DFT results

At the GGA-PBEsol level, Ru2NiAl3 [P-3m1] (at 7.5 GPa) shows a minimum optical phonon frequency ω_min at the Γ point (imaginary modes negative) of 196.5 1/cm. According to r²SCAN, Ba2Tl2O5 [Ima2] has a minimum optical phonon frequency ω_min at the Γ point (imaginary modes negative) of -292.0 1/cm. According to r²SCAN, PbSnS2 [R-3m] has a minimum optical phonon frequency ω_min at the Γ point (imaginary modes negative) of -59.56 1/cm. According to r²SCAN, CuCdGaS3 [Cm] ((001) biaxial strain, ε = +1.5%) has a minimum optical phonon frequency ω_min at the Γ point (imaginary modes negative) of 59.42 1/cm. According to r²SCAN, Si2CGe [P-4m2] has a minimum optical phonon frequency ω_min at the Γ point (imaginary modes negative) of 93.19 1/cm. According to PET-OMat-S (machine-learned potential), Rb2MgThSe4 [P2/m] has a minimum optical phonon frequency ω_min at the Γ point (imaginary modes negative) of 48.98 1/cm. At the r²SCAN level, ordered BeCd0.25Zn0.75Se2 [P3m1] shows a minimum optical phonon frequency ω_min at the Γ point (imaginary modes negative) of 27.25 1/cm, an average κL at 300 K of 10.27 W/m·K, a phonon thermal conductivity perpendicular to the c-axis at 300 K of 12.44 W/m·K, a lattice thermal conductivity in the c direction at 300 K of 5.923 W/m·K and a κl,avg (300 K, no isotope scattering) of 10.96 W/m·K. At the EAM (force field) level, AlPd2 [I4/mmm] (in the unit cell of AlAu2) shows a minimum optical phonon frequency ω_min at the Γ point (imaginary modes negative) of 129.3 1/cm.